| formula | symmetry | case | functional | result |
|---|---|---|---|---|
| Ag₇Al₄Hg | C2/m | dopants on mutually distant sites | PBEsol | D(E) averaged from about 0.4 eV below to about 0.4 eV above E_F 0.253 states/eV per atom |
| MgHfPd2 | P63/mmc | neutral Hf-on-Mg antisite, 32-atom cell | HSE06 | D(E) averaged from about 0.4 eV below to about 0.4 eV above E_F 0.504 states/eV per atom |
| B₄Co₃Fe | Cmc2₁ | - | PBEsol | D(E) averaged from about 0.4 eV below to about 0.4 eV above E_F 0.774 states/eV per atom; spin polarization near the Fermi level -21.56 %; highest spin magnetic moment among all atomic sites 0.425 Bohr magnetons; mixing enthalpy with respect to Pnma FeB and Pnma CoB 20.61 meV per atom |
| NbNi₂ | I4/mmm | V_Nb⁰, 27 atoms per supercell | HSE06 | D(E) averaged from about 0.4 eV below to about 0.4 eV above E_F 0.532 states/eV per atom |
| C15 Cr₂Ti | - | - | HISS+SOC | D(E) averaged from about 0.4 eV below to about 0.4 eV above E_F 0.351 states/eV per atom |
| MoNb₅Ti₂ | I4/mmm | - | rev-vdW-DF2 | D(E) averaged from about 0.4 eV below to about 0.4 eV above E_F 1.467 states/eV per atom |
| NbSe₂ | P6₃/mmc | Ti_Nb (site 2 of 2), 25% Ti-doped | rVV10 | D(E) averaged from about 0.4 eV below to about 0.4 eV above E_F 0.634 states/eV per atom |
| Ca₂Mg₃Pd | R-3m | Zn_Mg, 8.33% Zn-doped | HSE06 | D(E) averaged from about 0.4 eV below to about 0.4 eV above E_F 0.473 states/eV per atom |
| AuSbSe₃Sr | P2₁/m | - | OFR2 | D(E) averaged from about 0.4 eV below to about 0.4 eV above E_F 0.092 states/eV per atom |
| Ga₆HfZn | P4/mmm | - | SG4 | D(E) averaged from about 0.4 eV below to about 0.4 eV above E_F 0.392 states/eV per atom |
| GeLa₂Rh₃ | R-3m | Bᵢ⁰, 24 atoms per supercell | r2SCAN+SOC | D(E) averaged from about 0.4 eV below to about 0.4 eV above E_F 0.511 states/eV per atom |
| CoPd₆Zn | P4/mmm | V_Zn⁰, 32 atoms per supercell | r2SCAN | D(E) averaged from about 0.4 eV below to about 0.4 eV above E_F 0.897 states/eV per atom; spin polarization near the Fermi level -25.85 %; highest spin magnetic moment among all atomic sites 2.347 Bohr magnetons |
| BiSb₃Sc₆Te₂ | C2 | - | SOGGA | D(E) averaged from about 0.4 eV below to about 0.4 eV above E_F 0.458 states/eV per atom |
| h-Al₂Ti | - | Co_Al (site 3 of 3), 1/24 substitution | r2SCAN | D(E) averaged from about 0.4 eV below to about 0.4 eV above E_F 0.522 states/eV per atom |
| Sc2Cd | Fmmm | - | r2SCAN | D(E) averaged from about 0.4 eV below to about 0.4 eV above E_F 1.187 states/eV per atom |
| AlMn₃Sc₂ | R-3m | Mn_Al⁰, 24 atoms per supercell | PBEsol | D(E) averaged from about 0.4 eV below to about 0.4 eV above E_F 1.023 states/eV per atom; spin polarization near the Fermi level -0.70 %; total spin magnetic moment of the cell 0.660 Bohr magnetons; highest spin magnetic moment among all atomic sites 0.882 Bohr magnetons |